Computed values

reaction Al(N(CH3)2)3F* → Al(N(CH3)2)2F* + N(CH3)2* on Al-terminated γ-TiAl(110); r2SCAN+rVV10//rev-vdW-DF2 (remark: this method puts whole depositions too far uphill; the slab's lower magnetic state isn't used); reaction energy with each species adsorbed separately: -0.65 eV
the reaction Rh(CH2CHCH2)(CO)2* → Rh(CH2CHCH)(CO)2* + H* on Si-terminated MnP-type RhSi(011) (axes b < a < c); r2SCAN+rVV10//rev-vdW-DF2 (remark: this method puts whole depositions too far uphill); reaction energy with each species adsorbed separately: -0.06 eV
amorphous InGaZnO4 surface with an OH density of 6.9 nm⁻², reaction O-H* + MoO2Cl2 → O-MoOCl2(OH)*, in-plane cell area 1.16 nm²; ωB97M-V//r2SCAN+rVV10 (remark: not checked against measurements; one patch of a glass that a learned potential made; the slab has a lower form); energy of the adsorbed products relative to the separated reactants, with surface annealing: -1.62 eV
the reaction CHCHCHCHC* → CCHCHCHC* + H* on Ru(10-15); rev-vdW-DF2 (remark: not checked against measurements); reaction energy with each species adsorbed separately: -0.72 eV
amorphous HfO2 surface with an OH density of 6.7 nm⁻², reaction [C5H7O2]* + HfCp(NMe2)3 → NMe2* + [C5H7O2]Hf(C5H5)(NMe2)2* (HfCp(NMe2)3 = (cyclopentadienyl)tris(dimethylamido)hafnium) at a full inhibitor layer of acetylacetone (enol) (bound by Hacac + OH* → C5H7O2* + H2O; 3.3 per nm²), in-plane cell area 1.19 nm²; optB88-vdW//r2SCAN+rVV10 (remark: not checked against measurements; one patch of a glass that a learned potential made); ΔE, separated reactants → adsorbed products: 0.14 eV
surface reaction AlFI2_ads → AlI2_ads + F_ads on IrAl(110), Al/Ir termination; rev-vdW-DF2 (remark: this method puts whole depositions too far uphill); reaction energy with each species adsorbed separately: 1.37 eV
reaction Al(acac)(CH3)* → Al(acac)* + CH3* on Rh(111), acac: acetylacetonate; r2SCAN+rVV10//rev-vdW-DF2 (remark: this method puts whole depositions too far uphill; the slab's lower magnetic state isn't used); reaction energy with each species adsorbed separately: 0.49 eV
CH2CCC* → CH2C* + C2* on Co/Si-terminated CoSi(100); optB88-vdW//rev-vdW-DF2 (remark: not checked against measurements); reaction energy with each species adsorbed separately: 0.63 eV
amorphous Al2O3 surface with an OH density of 7.2 nm⁻², reaction Si(nPr)Cl3 → SiC3H7Cl2* + Cl* (Si(nPr)Cl3 = trichloro(propyl)silane), in-plane cell area 1.11 nm²; r2SCAN+rVV10 (remark: not checked against measurements; one patch of a glass that a learned potential made; other bonds change too; the slab has a lower form); energy of the adsorbed products relative to the separated reactants, with surface annealing: -1.58 eV
clean (100) surface of TiN, reaction RuO4 → RuO3* + O* at a full inhibitor layer of 1,2,4-triazole (bound by triazole → C2H2N3* + ½ H2; 5.6 per nm²), less one molecule per cell,, in-plane cell area 1.78 nm²; rev-vdW-DF2//r2SCAN+rVV10 (remark: not checked against measurements); ΔE, separated reactants → adsorbed products: -3.87 eV
reaction (Cp)* → CHCHCHCHCH* on Ni/Si-terminated NiSi(111); r2SCAN+rVV10//rev-vdW-DF2 (remark: not checked against measurements); reaction energy with each species adsorbed separately: 0.36 eV
α-cristobalite SiO2(101) with 4.9 single silanols per nm², reaction O-Hf(NEtMe)3* + AcOH → O-Hf(NEtMe)2(OAc)* + HNEtMe (co-reactant's ligand exchange; following O-H* + Hf(NEtMe)4 → O-Hf(NEtMe)3* + HNEtMe; the grafted Hf is bonded to one O and one OH of the surface), 1.63 nm² cell; r2SCAN+rVV10 (remark: not checked against measurements; other bonds change too); reaction energy from separated reactants to separated products: -1.97 eV; reaction energy from separated reactants to adsorbed products, before desorption: -1.71 eV
dissociation of Al(acac)* into Al* and acac* on Ir(111), acac: acetylacetonate; RPBE//rev-vdW-DF2 (remark: this method puts whole depositions too far uphill); reaction energy with each species adsorbed separately: 2.43 eV
amorphous MgSiO3 network, reaction Mg-O + HF → Mg-F + H-O of one molecule with one Mg-O bond, lowest located in a site search for this bond type; r2SCAN+rVV10 (remark: this method missed its lab check on reaction energies; a learned potential made the glass; the search is unsure in glasses with a metal); overall reaction energy from the free gas molecule and guest-free glass to the product (negative if downhill): -1.77 eV
methylated silica glass (SiCOH) with three Si atoms for every two methyl groups (simulation cell Si27C18O45H54), reaction Si-O + HCl → Si-Cl + H-O of one molecule with one Si-O bond, one site selected for low final-state energy, d(Si–O) = 1.64 Å, ∠Si–O–Si = 140°, attacked Si with 3 O and 1 C neighbors, leaving O with 2 Si; rev-vdW-DF2 on r2SCAN+rVV10 geometries (remark: the same calculation in r2SCAN+rVV10 missed its lab check on reaction energies; the glass is a bond-switching model); overall reaction energy from the free gas molecule and guest-free glass to the product (negative if downhill): -0.23 eV
cleavage of chlorine from surface-bound SiCl3OH, with SiCl2OH and Cl both staying adsorbed, on Mo3Si(110) terminated by silicon; rev-vdW-DF2 (remark: not checked against measurements); reaction energy with each species adsorbed separately: -0.93 eV
CH2N(CH)CHC* -> CH2N(C)CHC* + H* on δ-Ni2Si(100) with Ni termination, in the b < a < c setting; RPBE//rev-vdW-DF2 (remark: not checked against measurements); reaction energy with each species adsorbed separately: 0.41 eV
reaction Ti(CH3CH(CH3)O)3(CH3C(CH3)O)* → Ti(CH3CH(CH3)O)3* + CH3C(CH3)O* on Si-terminated C49-TiSi2(021) (axes a < c < b); optB88-vdW//rev-vdW-DF2 (remark: this method puts whole depositions too far uphill; the surface itself rearranges); reaction energy with each species adsorbed separately: 0.23 eV
Al(CH2CHCH2)(C2H5)2* → Al(C2H5)2* + CH2CHCH2* on Al/Ni-terminated NiAl(110); rev-vdW-DF2 (remark: this method puts whole depositions too far uphill); reaction energy with each species adsorbed separately: -0.17 eV
AlN(0001), with NH2 on three in four of the top Al atoms and NH3 on the rest, reaction BuPO3H2 → PC4H10O3* + H* (BuPO3H2 = butylphosphonic acid), 1.00 nm² cell; r2SCAN+rVV10 (remark: not checked against measurements; the polar slab has an unscreened field); ΔE, separated reactants → adsorbed products: -1.56 eV
surface reaction MoH(CO)_ads → MoH_ads + CO_ads over Mo(110); RPBE//rev-vdW-DF2 (remark: this method puts whole depositions too far uphill); reaction energy with each species adsorbed separately: 0.46 eV
the reaction SiCl2* → SiCl* + Cl* on Si-terminated NiSi2(111); rev-vdW-DF2 (remark: not checked against measurements); reaction energy with each species adsorbed separately: -0.21 eV
TiI4* + AlI3* → AlI4* + TiI3* step on the (110) surface of Al3Ti with Al termination; r2SCAN+rVV10//rev-vdW-DF2 (remark: this method puts whole depositions too far uphill; may include the slab's own magnetism; a pose with a barely broken bond is lower); reaction energy with each species adsorbed separately: 1.05 eV
cleavage of iodine from surface-bound SiBrI2, with SiBrI and I both staying adsorbed, on tetragonal MoSi2(112) terminated by silicon; RPBE//rev-vdW-DF2 (remark: not checked against measurements); reaction energy with each species adsorbed separately: -0.36 eV
Nb(110) with 3.3 Br per nm² on its terrace, etch step *NbBr3 + *Br → NbBr4(g) (the Nb is an adatom, and takes Br from the terrace), 1.23 nm² cell; RPBE//r2SCAN+rVV10 (remark: not checked against measurements; other bonds change too); energy change of the surface reaction up to the adsorbed products, without desorption: 0.30 eV
amorphous WO3 with 4.1 OH per nm² (a model of tungsten's native oxide), reaction Ru(tmm)(CO)3 → Ru(tmm)(CO)2* + CO (Ru(tmm)(CO)3 = tricarbonyl(trimethylenemethane)ruthenium) at a full inhibitor layer of acetic acid (bound by AcOH + OH* → C2H3O2* + H2O; 3.4 per nm²), less one molecule per cell,, 1.46 nm² cell; HSE06-D3(BJ)//r2SCAN+rVV10 (remark: not checked against measurements; one patch of a glass that a learned potential made); ΔE, separated reactants → adsorbed products: 0.59 eV
a-Si3N4 with 4.3 NH2/nm² and 4.3 NH/nm², reaction [CHO2]* + Mo(CO)6 → [CHO2]Mo(CO)5* + CO at a full inhibitor layer of HCOOH (bound by HCOOH + NH2* → CHO2* + NH3; 4.3 per nm²), in-plane cell area 1.16 nm²; HSE06-D3(BJ)//r2SCAN+rVV10 (remark: not checked against measurements; its edge-sharing tetrahedra may be unusually reactive; one patch of a glass that a learned potential made; the slab has a lower form); ΔE, separated reactants → adsorbed products: 0.23 eV
model native oxide of Cu: Cu2O(100), bridging OH coverage 5.6 per nm², reaction O-[C6H11]* + Hf(NMe2)4 → O-Hf(NMe2)3* + [C6H11]NMe2 (Hf(NMe2)4 = tetrakis(dimethylamido)hafnium) at a full inhibitor layer of 3-hexyne (bound by hexyne + H* → C6H11*; 2.8 per nm²), less one molecule per cell,, in-plane cell area 1.43 nm²; rev-vdW-DF2//r2SCAN+rVV10 (remark: not checked against measurements; other bonds change too; the separated products may be too high); reaction energy from the separated reactants to the separated products: 0.69 eV
the reaction cyclo[C(CH2CH3)(SiCl3)CHCHCHCH]* → cyclo[C(CH2CH3)(SiCl2)CHCHCHCH]* + Cl* on Si-terminated IrSi(011) (axes b < a < c); optB88-vdW//rev-vdW-DF2 (remark: not checked against measurements); reaction energy with each species adsorbed separately: -1.61 eV
4H-SiC(0001), with one H on each top Si atom, reaction Si-H* + Ru(EtCp)2 → Si-Ru(EtCp)* + EtCpH (Ru(EtCp)2 = bis(ethylcyclopentadienyl)ruthenium), 0.98 nm² cell; rev-vdW-DF2//r2SCAN+rVV10 (remark: not checked against measurements; on the hexagonally stacked one of this polytype's two terraces); reaction energy from the separated reactants to the separated products: 1.48 eV
a-Si2N2O surface with 1.7 NH2 nm⁻², 3.4 OH nm⁻² and 3.4 NH nm⁻², reaction N-H* + Ge2H6 → N-GeH2(GeH3)* + H2, in-plane cell area 1.18 nm²; r2SCAN+rVV10 (remark: not checked against measurements; its edge-sharing tetrahedra may be unusually reactive; one patch of a glass that a learned potential made; the slab has a lower form); ΔE, separated reactants → adsorbed products: -0.02 eV; reaction energy from the separated reactants to the separated products: -0.03 eV
loss of one O atom from adsorbed CH3N(CH3)CH2C(CH3)(O)O to the Cu(111) surface, leaving CH3N(CH3)CH2C(CH3)O* and O*; rev-vdW-DF2 (remark: not checked against measurements); reaction energy with each species adsorbed separately: 0.45 eV